DFT results

1. AlSb:Zn (F-43m, [Zn] = 1.1×10²¹ cm⁻³, 6.25% of the Al sublattice), periodic dopant array, charge state q = 0, cell fixed to the undoped r2SCAN+rVV10 lattice, no SOC: r²SCAN (remark: not checked against measurements) shift of the valence band maximum on doping, referenced to the host atomic cores 0.145 eV, band-unfolding weight of the VBM state 95 %, VBM weight on Zn 2.5 %, conduction-band shift ΔE_c relative to the undoped crystal, aligned at the host cores 0.099 eV, remaining spectral weight at the bottom of the conduction band 99 %, zinc character of the conduction band edge 2.0 %
2. a-Ga-Zn-O (cation ratio Ga:Zn = 1:5), metal atom (of those within 4 Å) whose 1s level changes most at interstitial H (charge +1): r²SCAN (remark: such values missed their lab check; a learned potential made the glass; some sites include a lasting rearrangement of the glass) ⁷¹Ga QCC magnitude (C_Q), max. of 6 sites where the metal is Ga 23.3 MHz, 1σ width of the distribution of ⁷¹Ga quadrupolar coupling magnitudes C_Q over 6 sites where that atom is gallium 3.1 MHz
3. a-InGaZnO (In:Ga:Zn = 2:1:2), Zn atom (bonded to 4 O; 2.61 Å from the defect) at an O vacancy (charge 0; the missing O was bonded to 1 In, 1 Ga and 1 Zn; nearest metals Ga at 1.7 Å, Zn at 1.8 Å, Zn at 2.6 Å, In at 2.9 Å and Ga at 3.7 Å): LAK on r2SCAN geometries (remark: such values missed their lab check; a learned potential made the glass) ⁶⁷Zn quadrupolar coupling constant C_Q 21.7 MHz
4. LiF (100) surface, ligand transfer F* + MoO2Cl2 → Cl* + MoO2FCl, which hands Cl to a top Li atom (originally bonded to 5 F), simulation cell with a 1.18 nm² cross-section parallel to the surface: RPBE//r2SCAN+rVV10 (remark: not checked against measurements) reactant adsorption energy before reaction (negative means binding) 0.27 eV, energy of the separated products relative to the separated reactants 0.48 eV
5. rearranged form of amorphous Si3N4 with F and NH, after adsorbing 0.9 HF per nm², removal of one surface atom as SiF4(g), 1.16 nm² cell: HSE06//r2SCAN+rVV10 (remark: not checked against measurements; a rebuilt layer, which a real surface needn't reach; an upper bound; one patch of a glass that a learned potential made) removal energy at the easiest site found, with any ligands taken from the surface 6.63 eV
6. HfZrO4 (Pc), Ga on Hf's site next to interstitial H, polar orthorhombic phase, Hf and Zr in alternate (001) planes, charge -1, spin 1/2, about C1 symmetry: PBEsol on HSE06 geometries (remark: this charge is never the stable one) total spin-up minus spin-down population of the Ga atoms 0.28 electrons, total spin-up minus spin-down population of the H atoms 0.20 electrons, total spin-up minus spin-down population of the Hf atoms 0.03 electrons, total spin-up minus spin-down population of the O atoms 0.40 electrons, total spin-up minus spin-down population of the Zr atoms 0.07 electrons
7. Ru (P63/mmc, no. 194), ordered substitutional alloy with Cr occupying 1/16 of the Ru sites, charge-neutral Ru15Cr cell with P-6m2 symmetry, under [0001] uniaxial tensile stress, remaining stresses zero: r²SCAN total magnetic moment of the 16-atom cell at a tensile strain of 12.5% 0.02 μB, total magnetic moment of the 16-atom cell at a tensile strain of 15% -1.05 μB
8. Mo(110) (clean), band of the antisymmetric C-H stretch of CH3 bonded to O (2 modes per cell) at the reacting site before the step OMe* → O* + CH3* (earlier: OMe is adsorbed alone), cell covering 1.1 square nanometres: GGA-PBEsol (remark: not checked against measurements) IR intensity per cell with the field normal to the surface 0.0 km/mol